DFT results

* IrRhSc2 [Fm-3m, No. 225]: phonons alone in r2SCAN, at 300 K electron λ_mfp (300 K, r2SCAN) 53.3 nm
* BiHgNa2 [Fm-3m, No. 225]: r2SCAN+rVV10 net spin moment 0.0 μB per atom
* AlB2Be2 [I4/mmm, No. 139]: r2SCAN solar-weighted absorptance of a planar surface 31 %, LSPR quality factor −ε′/ε″ (λ = 555 nm) 0.00, reflectivity at 555 nm 42 %, visible light transmittance of a film 10 nm thick 41 %, polarization-dependent reflectance difference (555 nm) 20 points, ratio of the two largest principal plasma energies (smaller/larger) 1
* LiMoS2 [P-1, No. 2]: r2SCAN ΔE_f -1.1 eV atom⁻¹
* Ni3CdSnS2 [R-3m]: r2SCAN net spin moment 0.0 μB per atom
* Cd2PI [I-42d]: r2SCAN+rVV10 computed band gap 1.6 eV
* BrF3 [P2_12_12_1, No. 19]: r2SCAN+rVV10 lowest zone-centre optical mode frequency 41 cm^-1, wavenumber of the highest vibrational mode at the Brillouin zone center with TO–LO splitting 658 cm^-1
* arcanite (K2O4S): r2SCAN mass density 2.69 g/cm³, energy relative to competing phases -201 meV per atom, crystal binding energy relative to isolated atoms 4.34 eV atom⁻¹ [measured: density 2.66 g/cm³ (arcanite, 298 K)]